crystal; space group; system; method; remark; result
RbMnFeF6; C2/c; -; PBE+U; -; largest spin moment on one atom 4.660 μB
MgTi11Si8; P4/m; (001) plane strained biaxially by +0.8%; WC; -; density of states within about 0.4 eV of the Fermi level 0.748 states/eV per atom
LaBiGa2O6; P4/mmm; at 2.5 GPa; SevenNet-l3i5 (machine-learned potential); -; volume 11.8 Å³/atom
HfMoTe4; -; two-dimensional structure; PW91; -; work function 5.16 eV
Cd2ZnSeTe2; P3m1; +1.5% biaxial strain in the (0001) plane, other dimensions held; DFT (PBEsol); -; "hole mass (harmonic mean over directions) 0.134 m_e; energy relative to the unstrained cell 3.887 meV/atom; mean in-plane stress, positive in tension 1.519 GPa"
half-Heusler TiNiSi; -; (110) plane strained biaxially by -3.6%; PET-MAD-S 1.6 (machine-learned potential); without LO-TO splitting; top optical phonon 411 cm-1
zirconium silicon telluride; P4/nmm; -; optB88-vdW; -; "density of states within about 0.2 eV of the Fermi level 0.242 states/eV per atom; shear modulus (Hill average) 38.76 GPa; Young's modulus (Hill average) 92.48 GPa; elastic constant C11 173.0 GPa; elastic constant C12 31.54 GPa; elastic constant C13 27.18 GPa"
InGaAl2Sb4; Cm; -; DFT (PBEsol); -; theoretical band gap 0.42 eV
KInS2; R-3m; -; DFT (PBEsol); -; static permittivity 12.8
K3HoV2Se8; P21; -; DFT (PBE); -; volume 30.5 Å³/atom
Ag5PS4I2; Amm2; -; DFT (PBE); -; hole mass (harmonic mean over directions) 0.921 m_e
PtCd2Zn; P4/mmm; under uniaxial strain of +2% in the [001] direction, other dimensions fixed; DFT (PBEsol); -; "density of states within about 0.2 eV of the Fermi level 0.349 states/eV per atom; mean Fermi velocity 9.623 10⁵ m/s"
Fe2PtPd; I4/mmm; -; DFT (PBE); -; "density of states within about 0.2 eV of the Fermi level 0.673 states/eV per atom; mean Fermi velocity 4.185 10⁵ m/s; spin polarisation near the Fermi level -49.65 %; largest spin moment on one atom 2.953 μB; Drude plasma energy (mean over directions) 6.027 eV; Drude plasma energy (in the basal plane) 6.163 eV"
SbNbO4; Cmmm; -; DFT (PBEsol); -; energy of formation -2.05 eV/atom
Ti2NbAl5; Pmm2; (100)-plane biaxial strain: -3%, cell clamped out of plane; PET-OMat-S (machine-learned potential); -; "energy relative to the unstrained cell 25.41 meV/atom; mean in-plane stress, positive in tension -9.000 GPa"
Ca6CP2Te; P4/mmm; -; PBE+SOC; doubtful: the gap is so narrow that the bands may be crossed or inverted; theoretical band gap 0.13 eV
δ-tungsten mononitride; -; -; DFT (PBEsol); -; "density of states within about 0.2 eV of the Fermi level 0.512 states/eV per atom; mean Fermi velocity 7.063 10⁵ m/s"
ZrTiSn2S8; -; two-dimensional structure; DFT-LDA; -; electron affinity 5.94 eV
Li4LaNbN4; P2/m; -; PET-OMat-S (machine-learned potential); without LO-TO splitting; top optical phonon 632 cm-1
Mg3Ag2Te4; P-43m; -; PET-OMat-S (machine-learned potential); -; bulk modulus 38 GPa
Ge3Si5; Cm; -; DFT (PBEsol); -; volume 21.0 Å³/atom
Ga4AlP5; R3m; -; r2SCAN+rVV10; -; hole mass (harmonic mean over directions) 0.243 m_e
Al2NP; R3m; -0.8% uniaxial strain along [1-100]; r2SCAN meta-GGA; -; volume 15.0 Å³/atom
MoSTe; -; two-dimensional structure; DFT (PBEsol); -; theoretical smallest direct gap 1.494 eV
Ba2TiPbO6; Amm2; -; DFT (PBEsol); -; volume 14.4 Å³/atom
Pb2SSe; P21/m; -2.4% uniaxial strain along [001]; DFT (PBE); doubtful: the gap is so narrow that the bands may be inverted; hole mass (harmonic mean over directions) 0.137 m_e
Ga4PAs3; R3m; (0001) plane strained biaxially by -0.5%; PET-OMat-S (machine-learned potential); -; volume 22.9 Å³/atom
WMo; Cmmm; (001) plane strained biaxially by -2.4%; EAM (force field); -; lowest optical phonon at the zone centre (negative if imaginary) 141.7 cm⁻¹
AuIn; P4/mmm; relaxed from Cmmm; PET-OMat-S (machine-learned potential); -; "shear modulus (Hill average) 3.99 GPa; Young's modulus (Hill average) 11.72 GPa; elastic constant C11 71.32 GPa; elastic constant C12 56.01 GPa; elastic constant C13 56.62 GPa; elastic constant C33 112.8 GPa"
Y3Sc2Ga3N8; Cm; -; DFT-LDA; doubtful: it includes the strain energy of another functional's geometry; energy of formation -1.40 eV/atom
SnBiSbSe4; R3m; -; rSCAN; -; hole mass (harmonic mean over directions) 0.174 m_e
TiNbO4; I-4m2; -; DFT (PBE); -; energy of formation -2.80 eV/atom